DFT results

crystal & space group & case & functional & remark & result \\
\hline
cupric oxide & - & 2D sheet & WC & - & mean density of states in a window of roughly ±0.4 eV centred on E$_{F}$ 0.478 states/eV per atom \\
niobium arsenide & I4$_{1}$md, tetragonal & - & r2SCAN & - & Hill-averaged shear modulus G$_{H}$ 94.83 GPa; Young's modulus (Voigt–Reuss–Hill average) 240.2 GPa; C$_{11}$ 288.6 GPa; C$_{12}$ 142.0 GPa; C$_{13}$ 114.7 GPa; C$_{33}$ 235.2 GPa \\
B3P2As & Imm2 & - & SCAN & doubtful: it includes the strain energy of another functional's geometry & E$_{f}$ -0.36 eV atom⁻¹ \\
ZrNb$_{5}$N$_{6}$ & Cmmm, orthorhombic & under 9 GPa & r2SCAN & - & volume per atom 10.7 Å³ per atom \\